DFT results

crystal	space group	theory	calculated onset above band gap [eV]	onset of direct absorption at 10 per μm [eV]	direct absorption at 589 nm [per μm]	efficiency of an ideal solar cell 0.5 μm thick by direct absorption [%]
rubidium thallium oxide (RbTlO2)	R-3m, no. 166	r2SCAN shifted to the HSE06 gap	0.53	3.25	0.00	10.8